DFT results

CsAu2 (space group Immm) by r²SCAN+rVV10 -> net magnetic moment 0.00 μB per atom
PtSnSe (space group R3) by hybrid DFT (HSE06) -> calculated band gap 0.89 eV
InSnTaO6 (space group P42nm) by DD-r²SCANH with spin-orbit coupling -> calculated band gap 5.09 eV
HgZn3Se4 (space group Pmn21) by r²SCAN+rVV10 -> shear modulus 24 GPa, Young's modulus 64 GPa
NaMoO2 (space group P-1) by hybrid DFT (HSE06) -> calculated least direct gap 1.94 eV, density 5.99 g/cm³, energy above competing phases 35 meV/atom
BaCu6Au2Te3 (space group P4mm), (102) surface by DFT (r2SCAN) -> surface energy 0.45 J/m²
TiIrSbO6 (space group P42nm), temperature: 300 by Boltzmann equation in r²SCAN -> mean lattice thermal conductivity at 300 K by the Boltzmann equation in r2SCAN 18.06 W/(m K), lattice thermal conductivity in its worst direction at 300 K by the Boltzmann equation in r2SCAN 17.32 W/(m K), ratio of the best direction's lattice thermal conductivity to the worst's at 300 K by the Boltzmann equation in r2SCAN 1.06, mean width of the phonons, as a share of their frequency, at 300 K by the Boltzmann equation in r2SCAN 0.99 %, share of the lattice thermal conductivity that is tunnelling between modes at 300 K by the Boltzmann equation in r2SCAN 2.18 %
Ag2BeGeS4 (space group I-4) by DFT (r2SCAN) -> net magnetic moment 0.00 μB per atom